Calculated properties

amorphous InGaZnO4, O atom (of a hydroxyl; neighbours Ga at 1.90 Å (which has 4 O), In at 2.29 Å (5 O); H at 0.985 Å; 0.98 Å from the defect) at interstitial H (charge +1; as a hydroxyl; nearest metals Ga at 2.4 Å, Zn at 2.5 Å, In at 2.7 Å, Ga at 2.8 Å and In at 3.1 Å), 1 eV broadening, energy scale calibrated to ZnO's measured peak by r2SCAN with a full core hole (remark: such values missed their lab check; a learned potential made the glass) -> O K-edge absorption onset at a cross section of 0.25 Mb 533.31 eV, O K-edge XAS intensity-weighted average energy (IWAE, 528–548 eV) 539.31 eV, energy position of peak 1 of 2 in the O K-edge X-ray absorption near-edge structure 534.7 eV, hν at the 2nd of 2 O K-edge absorption maxima 538.5 eV